Calculated properties

cuprite Cu2O, point defect Ru_i
functional: r2SCAN with HSE06 band edges
remark: a lower state may be missing; the guest may have taken a host atom's site
zero phonon line (hole capture at charge 0): 1.16 eV
relaxation energy (hole capture at charge 0): 0.27 eV
mean phonon energy (hole capture at charge 0): 18 meV
classical barrier to nonradiative capture (hole capture at charge 0): 0.72 eV
emission width at 300 K (hole capture at charge 0): 0.29 eV

ZrO2 [No. 29], point defect Ti_i
functional: r2SCAN with HSE06 band edges
remark: a lower state may be missing
zero phonon line (hole capture at charge +3): 2.78 eV
relaxation energy (hole capture at charge +3): 1.23 eV
mean phonon energy (hole capture at charge +3): 67 meV
classical barrier to nonradiative capture (hole capture at charge +3): 0.49 eV
emission width at 300 K (hole capture at charge +3): 0.73 eV

wurtzite GaN [P63mc], Co on Ga's site
functional: hybrid DFT (HSE06)
remark: this method missed its lab check on levels
zero phonon line (electron capture at charge 0): 1.75 eV
relaxation energy (electron capture at charge 0): 0.50 eV
mean phonon energy (electron capture at charge 0): 77 meV
lower bound on the Huang Rhys factor (electron capture at charge 0): 6.4
classical barrier to nonradiative capture (electron capture at charge 0): 0.79 eV
emission peak if radiative (electron capture at charge 0): 1.25 eV

beta-Ga2O3 [No. 12], point defect Zn_Ga, Wyckoff letter i, multiplicity 4, bonded to 4 O, mean bond length 1.85 Å
functional: DD-RSH-CAM
remark: a lower state may be missing; this method missed its lab check on levels
zero phonon line (electron capture at charge 0): 3.49 eV
relaxation energy (electron capture at charge 0): 1.47 eV
mean phonon energy (electron capture at charge 0): 52 meV
lower bound on the Huang Rhys factor (electron capture at charge 0): 28.1
classical barrier to nonradiative capture (electron capture at charge 0): 0.69 eV
emission peak if radiative (electron capture at charge 0): 2.02 eV

w-AlN, point defect Ni_Al
functional: r2SCAN with HSE06 band edges
remark: this method missed its lab check on levels
zero phonon line (electron capture at charge 0): 2.94 eV
relaxation energy (electron capture at charge 0): 0.63 eV
mean phonon energy (electron capture at charge 0): 86 meV
lower bound on the Huang Rhys factor (electron capture at charge 0): 7.3
classical barrier to nonradiative capture (electron capture at charge 0): 2.15 eV
emission width at 300 K (electron capture at charge 0): 0.57 eV

HfO2 [Pca21], Re on Hf's site
functional: hybrid DFT (HSE06)
zero phonon line (hole capture at charge 0): 3.07 eV
relaxation energy (hole capture at charge 0): 1.33 eV
mean phonon energy (hole capture at charge 0): 62 meV
lower bound on the Huang Rhys factor (hole capture at charge 0): 21.4
classical barrier to nonradiative capture (hole capture at charge 0): 0.56 eV
emission peak if radiative (hole capture at charge 0): 1.73 eV

Si-I, point defect Hf_Si
functional: DD-RSH-CAM
remark: not converged with the cell's size; a charge may not be stable
zero phonon line (electron capture at charge +1): 0.93 eV
relaxation energy (electron capture at charge +1): 0.18 eV
mean phonon energy (electron capture at charge +1): 34 meV
lower bound on the Huang Rhys factor (electron capture at charge +1): 5.2
classical barrier to nonradiative capture (electron capture at charge +1): 0.80 eV
emission peak if radiative (electron capture at charge +1): 0.75 eV

2H-MoTe2 [P63/mmc], Si on Mo's site
functional: DD-RSH-CAM
zero phonon line (hole capture at charge -1): 0.59 eV
relaxation energy (hole capture at charge -1): 0.09 eV
mean phonon energy (hole capture at charge -1): 14 meV
lower bound on the Huang Rhys factor (hole capture at charge -1): 6.5
classical barrier to nonradiative capture (hole capture at charge -1): 0.66 eV
emission peak if radiative (hole capture at charge -1): 0.50 eV

AlIn3As4 [No. 215], point defect Sn_As, alloy with an ordered atomic arrangement
functional: DD-RSH-CAM
remark: this method missed its lab check on levels
zero phonon line (electron capture at charge 0): 0.59 eV
relaxation energy (electron capture at charge 0): 0.20 eV
mean phonon energy (electron capture at charge 0): 21 meV
lower bound on the Huang Rhys factor (electron capture at charge 0): 9.6
classical barrier to nonradiative capture (electron capture at charge 0): 0.19 eV
emission peak if radiative (electron capture at charge 0): 0.39 eV

cubic ZnTe, point defect Ta_i
functional: hybrid DFT (HSE06)
remark: a lower state may be missing; this method missed its lab check on levels
zero phonon line (hole capture at charge +1): 1.36 eV
relaxation energy (hole capture at charge +1): 0.25 eV
mean phonon energy (hole capture at charge +1): 18 meV
lower bound on the Huang Rhys factor (hole capture at charge +1): 14.1
classical barrier to nonradiative capture (hole capture at charge +1): 1.21 eV
emission peak if radiative (hole capture at charge +1): 1.11 eV

InAl7N8 [Cm], Cd on In's site, an ordered alloy
functional: DD-RSH-CAM
remark: a lower state may be missing; this method missed its lab check on levels
zero phonon line (electron capture at charge 0): 3.67 eV
relaxation energy (electron capture at charge 0): 0.63 eV
mean phonon energy (electron capture at charge 0): 73 meV
lower bound on the Huang Rhys factor (electron capture at charge 0): 8.7
classical barrier to nonradiative capture (electron capture at charge 0): 3.64 eV
emission peak if radiative (electron capture at charge 0): 3.04 eV

ZnInGaO4 [R3m], La on Ga's site
functional: DD-RSH-CAM
zero phonon line (electron capture at charge +1): 2.86 eV
relaxation energy (electron capture at charge +1): 1.65 eV
mean phonon energy (electron capture at charge +1): 39 meV
lower bound on the Huang Rhys factor (electron capture at charge +1): 42.4
classical barrier to nonradiative capture (electron capture at charge +1): 0.22 eV
emission peak if radiative (electron capture at charge +1): 1.20 eV